Calculated properties

Formula & Space group & System & Method & Remark & Result \\
\hline
4H-SiC & - & Ta substitutional on C (Ta_C), 4H polytype, Ta displaced from the quasi-cubic C site into a vacancy-interstitial-like configuration, q = +3, defect density 1e20 cm^-3, without phonon-carrier scattering & r2SCAN + T-matrix and Boltzmann transport & this method missed its lab check on dopants that give free carriers; the defect's scattering is probably a little low & κ_lat perpendicular to c at 300 K 95.4 W/m·K; c-axis lattice thermal conductivity κ_L at 300 K 89.9 W/m·K \\
ZnInGaO4 & R3m & Ca on Zn's site, ordered model, neutral, 1e20 defects/cm³ & PBEsol (partly with r2SCAN force constants) + T-matrix and Boltzmann transport & the same calculation in r2SCAN missed its lab check; the real, disordered material conducts heat much less well & c-axis lattice thermal conductivity κ_L at 300 K 15.3 W/m·K \\
AlN & - & interstitial Mg (Mg_i), uncharged defects at 1E20/cm3, mean over crystal directions & HSE06 (partly with r2SCAN force constants) + T-matrix and Boltzmann transport & the same calculation in r2SCAN missed its lab check & phonon thermal conductivity k_ph at 300 K for a Casimir length of 20 nm 23.0 W/m·K; phonon thermal conductivity k_ph at 300 K for a Casimir length of 100 nm 41.2 W/m·K; phonon thermal conductivity k_ph at 300 K for a Casimir length of 1000 nm 67.6 W/m·K \\
beta-Ga2O3 & - & Ni substitutional on Ga (Ni_Ga), defect of charge +1 on the octahedral gallium site, ignoring scattering by free electrons and holes, mean over crystal directions & r2SCAN + T-matrix and Boltzmann transport & this method missed its lab check on dopants that give free carriers; the defect's scattering is probably a little low; the change in the bonds probably reaches beyond the atoms calculated & lattice thermal conductivity κ_L (300 K, 1e17 defects/cm³) 18.7 W/m·K; 300 K lattice thermal conductivity at a defect density of 1E18 cm-3 18.7 W/m·K; lattice thermal conductivity at 300 K for a defect concentration of 1 × 10¹⁹ cm⁻³ 18.6 W/m·K; k_ph (300 K, defect conc. 1e20 cm⁻³) 17.5 W/m·K; 300 K lattice thermal conductivity at a defect density of 1E21 cm-3 12.7 W/m·K \\
alpha-Al2O3 & - & Ta substitutional on Al (Ta_Al), charge q = 0, 2S = 2, direction-averaged & r2SCAN + T-matrix and Boltzmann transport & this method missed its lab check; leaves out scattering by the defect's spin or reorientation; may not be converged in the phonon mesh & lattice thermal conductivity κ_L (300 K, 1e17 defects/cm³) 39.5 W/m·K; 300 K lattice thermal conductivity at a defect density of 1E18 cm-3 39.0 W/m·K; lattice thermal conductivity at 300 K for a defect concentration of 1 × 10¹⁹ cm⁻³ 35.6 W/m·K; k_ph (300 K, defect conc. 1e20 cm⁻³) 24.2 W/m·K; 300 K lattice thermal conductivity at a defect density of 1E21 cm-3 9.64 W/m·K \\
cubic In2O3 & - & Se substitutional on O (Se_O), q = +4, Se relaxed off-site to a vacancy–interstitial-like geometry, no electron–phonon scattering, defect density 1e20 cm⁻³ & HSE06 (partly with r2SCAN force constants) + T-matrix and Boltzmann transport & the same calculation in r2SCAN missed its lab check on dopants that give free carriers & κ_lat at 300 K with the defects modeled as pure mass disorder 12.4 W/m·K \\
wurtzite GaN & P63mc & Ni on Ga's site, charge -1, 2 unpaired electrons, no free-carrier scattering, 1e20 defects/cm³ & PBEsol (partly with r2SCAN force constants) + T-matrix and Boltzmann transport & the same calculation in r2SCAN missed its lab check on dopants that give free carriers; the defect's scattering is probably a little low; leaves out scattering by the defect's spin or reorientation; from a small supercell, whose images affect the defect strongly; sensitive to a small gap between the defect's levels & κ_lat perpendicular to c at 300 K 105 W/m·K; c-axis lattice thermal conductivity κ_L at 300 K 114 W/m·K \\
Ge & - & substitutional Mn dopant (Mn_Ge), neutral charge state, spin moment 3 μ_B, defect density 1×10²⁰ cm⁻³ & HSE06 (partly with r2SCAN force constants) + T-matrix and Boltzmann transport & the same calculation in r2SCAN missed its lab check; leaves out scattering by the defect's spin or reorientation; from a small supercell, whose images affect the defect strongly & κ_lat at 300 K with the defects modeled as pure mass disorder 65.1 W/m·K; lattice thermal conductivity at 300 K with defect scattering from force-constant changes only 30.5 W/m·K \\
ZnO & - & Mo substitutional on Zn (Mo_Zn), q = +3, S = 1/2, no electron-phonon scattering, defect density 1e20 cm⁻³, orientational average & r2SCAN + T-matrix and Boltzmann transport & this method missed its lab check on dopants that give free carriers; the defect's scattering is probably a little low; leaves out scattering by the defect's spin or reorientation & lattice thermal conductivity at 300 K with defect scattering from force-constant changes only 22.9 W/m·K \\
MgO & - & Pd substitutional on Mg (Pd_Mg), neutral charge state, spin magnetic moment 2 μ_B & PBEsol (partly with r2SCAN force constants) + T-matrix and Boltzmann transport & the same calculation in r2SCAN missed its lab check; leaves out scattering by the defect's spin or reorientation & lattice thermal conductivity κ_L (300 K, 1e17 defects/cm³) 54.2 W/m·K; 300 K lattice thermal conductivity at a defect density of 1E18 cm-3 53.9 W/m·K; lattice thermal conductivity at 300 K for a defect concentration of 1 × 10¹⁹ cm⁻³ 51.8 W/m·K; k_ph (300 K, defect conc. 1e20 cm⁻³) 41.2 W/m·K; 300 K lattice thermal conductivity at a defect density of 1E21 cm-3 19.8 W/m·K \\
InN & - & Zr substitutional on In (Zr_In), defect charge +1, conc. 1E20 cm-3, w/o free-carrier scattering, directional avg. & r2SCAN + T-matrix and Boltzmann transport & this method missed its lab check on dopants that give free carriers & κ_lat at 300 K with the defects modeled as pure mass disorder 105 W/m·K \\
diamond (C) & - & substitutional Ba dopant (Ba_C), q = +2, S = 2/2, without phonon–carrier scattering, n_def = 1×10²⁰ cm⁻³ & r2SCAN + T-matrix and Boltzmann transport & this method missed its lab check on dopants that give free carriers; leaves out scattering by the defect's spin or reorientation & phonon thermal conductivity k_ph at 300 K for a Casimir length of 20 nm 58.6 W/m·K; phonon thermal conductivity k_ph at 300 K for a Casimir length of 100 nm 148 W/m·K; phonon thermal conductivity k_ph at 300 K for a Casimir length of 1000 nm 263 W/m·K \\